First-principles data

ZnInAlTeSe3 (P1) by DFT (r2SCAN) → refractive indices for light polarised (at θ = 78° from z and φ = −46° from x) 2.575, refractive indices for light polarised (at θ = 17° from z and φ = 86° from x) 2.608, refractive indices for light polarised (at θ = 77° from z and φ = −138° from x) 2.659
orthorhombic Li3AlSiO5 (Pna21, no. 33) by DFT (r2SCAN) → refractive indices for light polarised (along a) 1.605, refractive indices for light polarised (along b) 1.604, refractive indices for light polarised (along c) 1.624
W2MoTe6 (P3m1) by DFT (r2SCAN) → refractive indices for light polarised (across c) 4.165, refractive indices for light polarised (along c) 2.606
SrAl2Te4 (I422) by r2SCAN and r2SCAN+rVV10 → refractive indices for light polarised (across c) 2.472, refractive indices for light polarised (along c) 2.755
Y2AgCuO4 (P-6m2) by DFT (r2SCAN) → refractive indices for light polarised (across c) 2.185, refractive indices for light polarised (along c) 2.086
rhombohedral SrCaNF (R3m, no. 160) by DFT (r2SCAN) → refractive indices for light polarised (across c) 2.151, refractive indices for light polarised (along c) 1.882
wurtzite MgTe by DFT (r2SCAN) → refractive indices for light polarised (across c) 2.219, refractive indices for light polarised (along c) 2.241
beta-AgVO3 (Cm) by DFT (r2SCAN) → refractive indices for light polarised (at θ = 40° from z and φ = 180° from x) 2.362, refractive indices for light polarised (at θ = 50° from z and φ = 0° from x) 2.526, refractive indices for light polarised (along b) 2.549
rhombohedral Zn2TeSe (R3m, no. 160) by DFT (r2SCAN) → refractive indices for light polarised (across c) 2.686, refractive indices for light polarised (along c) 2.689
tetragonal La5InSe8 (I-4, no. 82) by DFT (r2SCAN) → refractive indices for light polarised (across c) 3.091, refractive indices for light polarised (along c) 3.026
NaNiIO6 (P312) by DFT (r2SCAN) → refractive indices for light polarised (across c) 2.431, refractive indices for light polarised (along c) 1.647
tetragonal Ag2InGaS4 (I-4, no. 82) by DFT (r2SCAN) → refractive indices for light polarised (across c) 2.540, refractive indices for light polarised (along c) 2.509
chalcopyrite LiInTe2 by DFT (r2SCAN) → refractive indices for light polarised (across c) 2.511, refractive indices for light polarised (along c) 2.589
monoclinic Zn(IO3)(OH) (Cc, no. 9) by DFT (r2SCAN) → refractive indices for light polarised (at θ = 22° from z and φ = 180° from x) 1.781, refractive indices for light polarised (along b) 1.827, refractive indices for light polarised (at θ = 68° from z and φ = 0° from x) 1.872
Mg2CdZn2Se5 (Imm2) by DFT (r2SCAN) → refractive indices for light polarised (along a) 2.343, refractive indices for light polarised (along b) 2.318, refractive indices for light polarised (along c) 2.328
monoclinic CaSn3S4 (Pm, no. 6) by DFT (r2SCAN) → refractive indices for light polarised (at θ = 11° from z and φ = 180° from x) 3.462, refractive indices for light polarised (at θ = 79° from z and φ = 0° from x) 3.686, refractive indices for light polarised (along b) 3.839
Ag2AlBO4 (I-4) by DFT (r2SCAN) → refractive indices for light polarised (across c) 2.048, refractive indices for light polarised (along c) 2.027
orthorhombic Ca2LaTaN4 (Pmn21, no. 31) by DFT (r2SCAN) → refractive indices for light polarised (along a) 2.370, refractive indices for light polarised (along b) 2.245, refractive indices for light polarised (along c) 2.338
orthorhombic Ba2MgAsP (Cmc21, no. 36) by DFT (r2SCAN) → refractive indices for light polarised (along a) 2.809, refractive indices for light polarised (along b) 2.730, refractive indices for light polarised (along c) 2.842
Y2AgAuS4 (P-6m2) by r2SCAN and r2SCAN+rVV10 → refractive indices for light polarised (across c) 2.223, refractive indices for light polarised (along c) 2.527
tetragonal AgCd2AlTe4 (I-42m, no. 121) by DFT (r2SCAN) → refractive indices for light polarised (across c) 2.749, refractive indices for light polarised (along c) 2.735
monoclinic Y2Ag2Te3S (Cm, no. 8) by DFT (r2SCAN) → refractive indices for light polarised (along z) 3.004, refractive indices for light polarised (along a) 3.081, refractive indices for light polarised (along b) 3.118
rhombohedral CaZr(SO4)3 (R3c, no. 161) by DFT (r2SCAN) → refractive indices for light polarised (across c) 1.575, refractive indices for light polarised (along c) 1.570
BaAg2ZrS4 (I222) by DFT (r2SCAN) → refractive indices for light polarised (along a) 2.589, refractive indices for light polarised (along b) 2.562, refractive indices for light polarised (along c) 2.509